Simulation summary

When Mg3La2Li9As7 [P-6] is calculated with r2SCAN+rVV10, the B0 is 50 GPa.

We ran r2SCAN+U on Mn5O8 [Pmn21] and found that its B0 is 155 GPa.

When LaI [P-6m2] is calculated with r2SCAN, the B0 is 43 GPa.

We ran r2SCAN+rVV10 on Mg3ZnSc8Se16 [R3m] and found that its B0 is 66 GPa.

We ran r2SCAN on ZnGa26N27 [F-43m] and found that its B0 is 194 GPa.

When Sc6S7 [P-3] is calculated with r2SCAN+rVV10, the B0 is 74 GPa.

When Nb3PtC2 [P63/mmc] is calculated with PBEsol, the B0 is 261 GPa.

We ran r2SCAN+rVV10 on Al4Sb3As [Pmn21] and found that its B0 is 62 GPa.